crystal & symmetry & system & theory & remark & surface energy γ [J m⁻²] \\
\hline
ordered W0.5Mo0.5 & Cmmm & (010) face, 8.9 Å film & PET-OMAD-S (machine-learned potential) & - & 3.2 \\
β-PtI2 & - & (001) face, 13.6 Å film & DFT (PBEsol) & - & 0.5 \\
TaMoN & P4/nmm & (100) face, 4.6 Å film & DFT (PBE) & - & 3.0 \\
Pb3Sn2SeTe4 & I4mm & (100) face, 4.5 Å film & DFT (PBEsol) & - & 0.3 \\
AgAl & P-6m2 & (11-20) face, 10.4 Å film & PBE+D3(BJ) & doubtful: it includes the strain energy of another functional's geometry & 1.3 \\
Au5CuSn6 & P-3m1 & (10-10) face, 3.7 Å film & PBE+D3(BJ) & doubtful: it includes the strain energy of another functional's geometry & 0.9 \\
HfV3 & Cmmm & (100) face, 9.2 Å film & DFT (PBEsol) & - & 2.1 \\
TiSi2-type TiGe2 & - & (001) face, 6.5 Å film & DFT (PBEsol) & - & 1.8 \\
CoNiB2 & C2/m & (100) face, 3.6 Å film & DFT (PBEsol) & - & 2.5 \\
InGaAlP3 & P3m1 & (11-20) face, 4.0 Å film & DFT-LDA & doubtful: it includes the strain energy of another functional's geometry & 0.7 \\
IrRhPd2 & C2/m & (010) face, 4.1 Å film & DFT (PBEsol) & - & 2.5 \\
CoCu & P-6m2 & (11-20) face, 12.3 Å film & MEAM (force field) & - & 1.7 \\